Within B3LYP-D4/C-PCM with 12 explicit outer waters, the monocation [Ti(H2PO4)(OH)(H2O)4]⁺ in water solution (octahedral, doublet, ligand bound by 1 phosphoryl O, protonated at phosphoryl O ×2; ligand, in any protonation state: phosphate) is found to have a mean bond length from Ti to the ligand's phosphoryl O of 2.071 Å, a mean bond length from Ti to hydroxide of 1.858 Å, a mean bond length from Ti to water of 2.144 Å, a number of hydrogen bonds donated to the outer waters of 8 and a number of hydrogen bonds accepted from the outer waters of 3.